We ran LAK on r²SCAN geometries on rhombohedral (R3m) InGaZnO4 in which 4% of the Ga is replaced by Nb ([Nb] = 4.9×10²⁰ cm⁻³) (crystal with Ga and Zn in separate layers, periodic array of neutral dopants, at the undoped r2SCAN lattice, site symmetry m, no spin-orbit coupling) (remark: not checked against measurements) and found that its free-electron density normalized to the dopant density (n/N_dop) is 2.
When wurtzite CdS (P63mc) with an Ga-for-Cd substitution level of 1.39%, 2.8×10²⁰ per cm³ (periodic array of neutral dopants, at the undoped r2SCAN+rVV10 lattice, no spin-orbit coupling) is calculated with LAK on r²SCAN geometries (remark: not checked against measurements), the free-electron density normalized to the dopant density (n/N_dop) is 1.
When Zn-site-doped ZnO (P63mc, [As]/([As]+[Zn]) = 6.25%, N_As = 2.6×10²¹ cm⁻³) (periodic array of neutral dopants, at the undoped r2SCAN lattice, site symmetry m, no spin-orbit coupling) is calculated with TASK on r²SCAN geometries (remark: not checked against measurements; one dopant per cell can't show mixed charge states), the free-electron density normalized to the dopant density (n/N_dop) is 1.
When cubic BN (F-43m) with O on 6.25% of the N sites (5.3×10²¹ cm⁻³) (periodic array of neutral dopants, at the undoped r2SCAN lattice, no spin-orbit coupling) is calculated with r²SCAN (remark: not checked against measurements), the free-electron density normalized to the dopant density (n/N_dop) is 1.
When Zn-site-doped ZnO (P63mc, [Ge]/([Ge]+[Zn]) = 2.78%, N_Ge = 1.2×10²¹ cm⁻³) (periodic array of neutral dopants, at the undoped r2SCAN lattice, site symmetry 3m, no spin-orbit coupling) is calculated with LAK on r²SCAN geometries (remark: not checked against measurements; another form is close in energy, and other methods may prefer it), the free-electron density normalized to the dopant density (n/N_dop) is 2.
When anatase TiO2 (I41/amd) doped with Ta on 3.12% of the Ti sites (9.1×10²⁰ cm⁻³) (periodic array of neutral dopants, at the undoped r2SCAN lattice, no spin-orbit coupling) is calculated with TASK on r²SCAN geometries (remark: not checked against measurements), the free-electron density normalized to the dopant density (n/N_dop) is 1.
When Si3Ge (space group P-4m2) in which Sb replaces 1.04% of the Si atoms (3.8×10²⁰ cm⁻³) (ordered alloy, periodic array of neutral dopants, site beside 2 Si and 2 Ge, at the undoped r2SCAN lattice, site symmetry mm2, no spin-orbit coupling) is calculated with HSE06 on r²SCAN geometries (remark: not checked against measurements; another form is close in energy, and other methods may prefer it), the free-electron density normalized to the dopant density (n/N_dop) is 1.
We ran HSE06 on r²SCAN geometries on anatase TiO2 (I41/amd) containing 1.8×10²¹ cm⁻³ substitutional Ta on Ti sites (6.25% site fraction) (periodic array of neutral dopants, at the undoped r2SCAN lattice, no spin-orbit coupling) (remark: not checked against measurements) and found that its free-electron density normalized to the dopant density (n/N_dop) is 1 and its computed undoped band-gap energy Eg0 is 3.605 eV.
When hexagonal wurtzite-phase CdSe, space group P6₃mc (No. 186), with Al on 6.25% of the Cd sites (1.1×10^21 cm^-3) (periodic array of neutral dopants, at the undoped r2SCAN+rVV10 lattice, no spin-orbit coupling) is calculated with r²SCAN (remark: not checked against measurements), the free-electron density normalized to the dopant density (n/N_dop) is 1.
When orthorhombic Pmc2₁ MgZnO2 with Al at 1.3×10²¹ cm⁻³ on 6.25% of Mg sites (ordered alloy, periodic array of neutral dopants, at the undoped r2SCAN lattice, no spin-orbit coupling) is calculated with TASK on r²SCAN geometries (remark: not checked against measurements), the free-electron density normalized to the dopant density (n/N_dop) is 1.
We ran TASK on r²SCAN geometries on ZnO (P63mc) with V on 1.39% of the Zn sites (5.9×10²⁰ cm⁻³) (periodic array of neutral dopants, at the undoped r2SCAN lattice, no spin-orbit coupling) (remark: not checked against measurements; one dopant per cell can't show mixed charge states) and found that its free-electron density normalized to the dopant density (n/N_dop) is 1.
When wurtzite CdS (P63mc) with I on 6.25% of the S sites (1.2×10²¹ cm⁻³) (periodic array of neutral dopants, at the undoped r2SCAN+rVV10 lattice, no spin-orbit coupling) is calculated with r²SCAN (remark: not checked against measurements), the free-electron density normalized to the dopant density (n/N_dop) is 1.
When γ-polytype InSe (R3m) where Br occupies 3.12% of the Se sites, dopant density 5.3 × 10²⁰ cm⁻³ (bulk layered crystal, periodic array of neutral dopants, site beside 3 In (in its layer's upper half, along z), at the undoped r2SCAN+rVV10 lattice, site symmetry 3m, no spin-orbit coupling) is calculated with HSE06 on r²SCAN+rVV10 geometries (remark: not checked against measurements; another form is close in energy, and other methods may prefer it), the free-electron density normalized to the dopant density (n/N_dop) is 1.
When the F-43m GaSb host with tin incorporated at 1.56% of the gallium lattice positions (2.7×10²⁰ cm⁻³) (periodic array of neutral dopants, at the undoped r2SCAN+rVV10 lattice, no spin-orbit coupling) is calculated with TASK on r²SCAN geometries (remark: not checked against measurements), the free-electron density normalized to the dopant density (n/N_dop) is 1.
When α-Ga2O3 (R-3c) doped with Cl on 2.08% of the O sites (1.3×10²¹ cm⁻³) (periodic array of neutral dopants, at the undoped r2SCAN lattice, no spin-orbit coupling) is calculated with r²SCAN (remark: not checked against measurements), the free-electron density normalized to the dopant density (n/N_dop) is 1.
When Ta-substituted InGaZnO4 (R3m, 11.1% of the Ga sublattice, 1.4×10²¹ cm⁻³) (crystal with Ga and Zn in separate layers, periodic array of neutral dopants, at the undoped r2SCAN lattice, site symmetry m, no spin-orbit coupling) is calculated with r²SCAN (remark: not checked against measurements; another form is close in energy, and other methods may prefer it), the free-electron density normalized to the dopant density (n/N_dop) is 2.
When Hf-doped GaN (P63mc, 1.39% of Ga sites substituted, 6.1×10²⁰ cm⁻³) (periodic array of neutral dopants, at the undoped r2SCAN lattice, no spin-orbit coupling) is calculated with r²SCAN (remark: not checked against measurements), the free-electron density normalized to the dopant density (n/N_dop) is 1.
When orthorhombic Pmc2₁ MgZnO2 with Ce at 1.3×10²¹ cm⁻³ on 6.25% of Mg sites (ordered alloy, periodic array of neutral dopants, at the undoped r2SCAN lattice, no spin-orbit coupling) is calculated with r²SCAN (remark: not checked against measurements; one dopant per cell can't show mixed charge states; dopant states pin the Fermi level, so the carrier count is an estimate), the free-electron density normalized to the dopant density (n/N_dop) is 0.85.
When hexagonal MoSe2 (2H, P63/mmc) with 6.25% I occupancy of the Se site (2.0×10²¹ I atoms/cm³) (bulk layered crystal, periodic array of neutral dopants, at the undoped r2SCAN+rVV10 lattice, no spin-orbit coupling) is calculated with r²SCAN on r²SCAN+rVV10 geometries (remark: not checked against measurements; one dopant per cell can't show mixed charge states), the free-electron density normalized to the dopant density (n/N_dop) is 1.
We ran HSE06 on r²SCAN geometries on rutile GeO2 (P42/mnm) doped with Sb on 6.25% of the Ge sites (2.2×10²¹ cm⁻³) (periodic array of neutral dopants, at the undoped r2SCAN lattice, no spin-orbit coupling) (remark: not checked against measurements) and found that its free-electron density normalized to the dopant density (n/N_dop) is 1 and its computed undoped band-gap energy Eg0 is 3.719 eV.
We ran r²SCAN on Bi-doped ZnO (P63mc, 1.39% of Zn sites substituted, 5.9×10²⁰ cm⁻³) (periodic array of neutral dopants, at the undoped r2SCAN lattice, no spin-orbit coupling) (remark: not checked against measurements; one dopant per cell can't show mixed charge states) and found that its free-electron density normalized to the dopant density (n/N_dop) is 1.
We ran TASK on r²SCAN geometries on the F-43m GaP host with silicon incorporated at 3.12% of the gallium lattice positions (7.7×10²⁰ cm⁻³) (periodic array of neutral dopants, at the undoped r2SCAN lattice, no spin-orbit coupling) (remark: not checked against measurements) and found that its free-electron density normalized to the dopant density (n/N_dop) is 1.
We ran r²SCAN on As-substituted SnO2 (P42/mnm, 2.08% of the Sn sublattice, dopant concentration 5.7×10²⁰ cm⁻³) (periodic array of neutral dopants, at the undoped r2SCAN lattice, no spin-orbit coupling) (remark: not checked against measurements) and found that its free-electron density normalized to the dopant density (n/N_dop) is 1.
We ran LAK on r²SCAN geometries on α-Ga2O3 (R-3c) with F on 1.04% of the O sites (6.5×10²⁰ cm⁻³) (periodic array of neutral dopants, at the undoped r2SCAN lattice, no spin-orbit coupling) (remark: not checked against measurements) and found that its free-electron density normalized to the dopant density (n/N_dop) is 1.